Computed values

| compound | symmetry | system | method | result | observed |
|---|---|---|---|---|---|
| Ca4Pt | P2/m | - | PBEsol | Debye temperature from elastic constants 157.1 K | - |
| Co6Zn3Sn2Pb | Immm | - | PBEsol | formation enthalpy 0.06 eV/atom | - |
| BaNi4O8 | R-3m | - | r2SCAN | DOS within ~0.4 eV of E_F 0.390 states/eV per atom; spin polarisation in the vicinity of the Fermi level 13.74 %; largest local magnetic moment (spin contribution) 1.649 μB | - |
| B5N3PAs | Imm2 | at 6 GPa | r2SCAN | longest B–X distance (X = first-shell neighbor) 1.923 angstrom; ΔV/V -2.258 % | - |
| Ag2BrI3 | Pm | - | r²SCAN+D3(BJ) | DOS within ~0.4 eV of E_F 0.547 states/eV per atom; Γ-point frequency of the computational cell's topmost phonon branch 167.4 cm⁻¹ | - |
| ilmenite CdSnO3 | R-3 | - | HSE06 | calculated energy band gap 2.79 eV | band gap = 3.07 eV (ilmenite) |
| Sc4Mo4Sn3Ge | I4mm | - | HSE06 | volume 19.4 Å3/atom | - |
| magnesium telluride | R3m | - | r2SCAN | lattice parameter a 4.573 angstrom; cell parameter along the c axis 33.56 angstrom; density ρ 3.736 g/cm³; mean nearest-neighbor separation 2.798 angstrom; min. NN distance for Mg 2.796 angstrom | MgTe (wurtzite, P63mc): density = 3.85 g/cm³ |